Calculated properties

According to HSE06 hybrid DFT, magnesium at the antimony position (Mg_Sb) in antimonselite (diantimony triselenide) (at the 4c position, 6 × Se at ⟨d⟩ = 2.95 Å) has a dNN(Mg–Se) at q = +1 of 2.58 Å, an off-center distance of the Mg dopant, charge state +1 of 0.74 Å, a dNN(Mg–Se) at q = -1 of 2.63 Å and an off-center distance of the Mg dopant, charge state -1 of 0.25 Å.